First-principles data

When C2H4Ba2F2O6S2 [P21/c, #14] is calculated with r2SCAN+rVV10 shifted to the HSE06 gap, the 589 nm refractive index for polarization 38° off the c-axis is 1.62, the refractive index for 589 nm light polarised parallel to the b-axis is 1.63 and the index of refraction at 589 nm along a principal axis tilted 22° from a is 1.64.

We ran r2SCAN+rVV10 shifted to the HSE06 gap on Cs3Tl3CaCl8 [R-3m, #166] and found that its refractive index perpendicular to the c axis at 589 nm is 1.76 and its refractive index n in the crystallographic c direction at λ = 589 nm is 1.75.

We ran r2SCAN shifted to the HSE06 gap on CoCr2Se3S [Cm, #8] and found that its refractive index for 589 nm light polarised parallel to the b-axis is 3.66, its 589 nm refractive index for polarization 53° off the c-axis is 3.91 and its index of refraction at 589 nm along a principal axis tilted 24° from a is 4.29.

We ran r2SCAN+rVV10 shifted to the HSE06 gap on Na3TbY2Te6 [C2/m, #12] and found that its RI (λ = 589 nm, ⊥ ab plane) is 2.72, its refractive index for 589 nm light polarised parallel to the b-axis is 3.01 and its refractive index at 589 nm for light polarized along a is 3.01.

When InSb2S4I [C2/m, #12] is calculated with r2SCAN+rVV10 shifted to the HSE06 gap, the 589 nm refractive index for polarization 22° off the c-axis is 3.56, the refractive index for 589 nm light polarised parallel to the b-axis is 3.86 and the index of refraction at 589 nm along a principal axis tilted 47° from a is 3.95.

When BaYMnS4 [P-1, #2] is calculated with r2SCAN shifted to the HSE06 gap, the 589 nm refractive index for polarization 34° off the c-axis is 2.53, the n (λ = 589 nm, E at 22° to b) is 2.84 and the index of refraction at 589 nm along a principal axis tilted 17° from a is 3.65.

We ran r2SCAN shifted to the HSE06 gap on PrP3O9·3H2O [P-6, #174] and found that its refractive index perpendicular to the c axis at 589 nm is 1.57 and its refractive index n in the crystallographic c direction at λ = 589 nm is 1.62.

We ran r2SCAN+U+rVV10 shifted to the HSE06 gap on TlMoH2Br8 [P-1] and found that its index of refraction at 589 nm along a principal axis tilted 36° from a is 1.48, its n (λ = 589 nm, E at 43° to b) is 2.35 and its 589 nm refractive index for polarization 54° off the c-axis is 3.17.

We ran r2SCAN shifted to the HSE06 gap on rhombohedral calcium uranate and found that its refractive index perpendicular to the c axis at 589 nm is 2.37 and its refractive index n in the crystallographic c direction at λ = 589 nm is 2.32.

We ran r2SCAN shifted to the HSE06 gap on Rb3(O2)F5 [Cc, #9] and found that its 589 nm refractive index for polarization 14° off the c-axis is 1.38, its index of refraction at 589 nm along a principal axis tilted 32° from a is 1.41 and its refractive index for 589 nm light polarised parallel to the b-axis is 1.58.

We ran r2SCAN shifted to the HSE06 gap on MgZnSnO4 [Imma, #74] and found that its refractive index at 589 nm for light polarized along a is 1.86, its refractive index for 589 nm light polarised parallel to the b-axis is 1.89 and its refractive index n in the crystallographic c direction at λ = 589 nm is 1.90.

We ran r2SCAN+rVV10 shifted to the HSE06 gap on palladium disulfide (PdS2) [C2/m, #12] and found that its refractive index for 589 nm light polarised parallel to the b-axis is 3.71, its index of refraction at 589 nm along a principal axis tilted 8° from a is 3.46 and its refractive index (589 nm, nearly ⊥ ab plane) is 5.09.

We ran r2SCAN+U shifted to the HSE06 gap on Tl2CoF4 [C2/m] and found that its index of refraction at 589 nm along a principal axis tilted 49° from a is 1.90, its refractive index for 589 nm light polarised parallel to the b-axis is 1.92 and its 589 nm refractive index for polarization 30° off the c-axis is 1.95.

When Cs2PbHgO4 [C2, #5] is calculated with r2SCAN shifted to the HSE06 gap, the index of refraction at 589 nm along a principal axis tilted 6° from a is 2.03, the refractive index for 589 nm light polarised parallel to the b-axis is 2.06 and the refractive index (589 nm, nearly ⊥ ab plane) is 2.26.

We ran r2SCAN shifted to the HSE06 gap on AgCuF3 [C2/c, #15] and found that its refractive index for 589 nm light polarised parallel to the b-axis is 1.82, its index of refraction at 589 nm along a principal axis tilted 16° from a is 1.82 and its 589 nm refractive index for polarization 19° off the c-axis is 1.87.

We ran r2SCAN+U shifted to the HSE06 gap on Fe9Ti7O24 [P1, #1] and found that its n (λ = 589 nm, E at 44° to b) is 2.14, its 589 nm refractive index for polarization 40° off the c-axis is 2.31 and its n (λ = 589 nm, E at 48° to b) is 2.38.

When CsAcSnS4 [P21/m, #11] is calculated with r2SCAN+rVV10 shifted to the HSE06 gap, the 589 nm refractive index for polarization 35° off the c-axis is 2.19, the refractive index for 589 nm light polarised parallel to the b-axis is 2.23 and the index of refraction at 589 nm along a principal axis tilted 17° from a is 2.28.

When Sr12Co10O27 [P1, #1] is calculated with r2SCAN+U shifted to the HSE06 gap, the index of refraction at 589 nm along a principal axis tilted 7° from a is 2.05, the n (λ = 589 nm, E at 35° to b) is 2.12 and the refractive index (589 nm, nearly ⊥ ab plane) is 2.35.

We ran r2SCAN+rVV10 shifted to the HSE06 gap on BaMgSe2 [Pnma, #62] and found that its refractive index at 589 nm for light polarized along a is 2.44, its refractive index for 589 nm light polarised parallel to the b-axis is 2.40 and its refractive index n in the crystallographic c direction at λ = 589 nm is 2.40.

We ran r2SCAN+rVV10 shifted to the HSE06 gap on CsInBrCl [R3m, #160] and found that its refractive index perpendicular to the c axis at 589 nm is 1.96 and its refractive index n in the crystallographic c direction at λ = 589 nm is 2.00.

We ran r2SCAN shifted to the HSE06 gap on CeMgSbN [P4/nmm, #129] and found that its refractive index perpendicular to the c axis at 589 nm is 3.47 and its refractive index n in the crystallographic c direction at λ = 589 nm is 4.51.

We ran r2SCAN shifted to the HSE06 gap on CuZnSi4O10 [P4/ncc, #130] and found that its refractive index perpendicular to the c axis at 589 nm is 1.66 and its refractive index n in the crystallographic c direction at λ = 589 nm is 1.60.

When C6H5N2O6Rb [P21/c] is calculated with r2SCAN+rVV10 shifted to the HSE06 gap, the 589 nm refractive index for polarization 32° off the c-axis is 1.52, the index of refraction at 589 nm along a principal axis tilted 34° from a is 2.06 and the refractive index for 589 nm light polarised parallel to the b-axis is 2.64.

We ran r2SCAN shifted to the HSE06 gap on Al5As2PSe3 [Pmm2, #25] and found that its refractive index at 589 nm for light polarized along a is 2.70, its refractive index for 589 nm light polarised parallel to the b-axis is 2.72 and its refractive index n in the crystallographic c direction at λ = 589 nm is 2.72.

We ran r2SCAN+U shifted to the HSE06 gap on HfTaMoO6 [P-31c, #163] and found that its refractive index perpendicular to the c axis at 589 nm is 2.40 and its refractive index n in the crystallographic c direction at λ = 589 nm is 2.26.

When C4H4BrKN2O3 [P21/c, #14] is calculated with r2SCAN+rVV10 shifted to the HSE06 gap, the refractive index for 589 nm light polarised parallel to the b-axis is 1.58, the 589 nm refractive index for polarization 5° off the c-axis is 1.74 and the n (λ = 589 nm, E nearly ⊥ bc) is 1.82.

We ran r2SCAN shifted to the HSE06 gap on SrSb2B4O12 [C2/c, #15] and found that its 589 nm refractive index for polarization 7° off the c-axis is 1.67, its refractive index for 589 nm light polarised parallel to the b-axis is 1.75 and its n (λ = 589 nm, E nearly ⊥ bc) is 1.76.

We ran r2SCAN+rVV10 shifted to the HSE06 gap on ordered Cs0.5Rb1.5KBi [P3m1, #156] and found that its refractive index perpendicular to the c axis at 589 nm is 2.19 and its refractive index n in the crystallographic c direction at λ = 589 nm is 2.38.

When Na4BaCl6 [Cmcm, #63] is calculated with r2SCAN+rVV10 shifted to the HSE06 gap, the refractive index at 589 nm for light polarized along a is 1.67, the refractive index for 589 nm light polarised parallel to the b-axis is 1.66 and the refractive index n in the crystallographic c direction at λ = 589 nm is 1.65.

When TlBiMn2Cl8 [P-1, #2] is calculated with r2SCAN+U+rVV10 shifted to the HSE06 gap, the index of refraction at 589 nm along a principal axis tilted 31° from a is 2.00, the 589 nm refractive index for polarization 52° off the c-axis is 2.03 and the 589 nm refractive index for polarization 39° off the c-axis is 2.04.

We ran r2SCAN+rVV10 shifted to the HSE06 gap on Cs3P2Cl9 [P-3m1, #164] and found that its refractive index perpendicular to the c axis at 589 nm is 2.22 and its refractive index n in the crystallographic c direction at λ = 589 nm is 2.19.

We ran r2SCAN shifted to the HSE06 gap on Li4VTe3O12 [P2, #3] and found that its n (λ = 589 nm, E nearly ⊥ bc) is 2.02, its refractive index for 589 nm light polarised parallel to the b-axis is 2.12 and its 589 nm refractive index for polarization 3° off the c-axis is 2.17.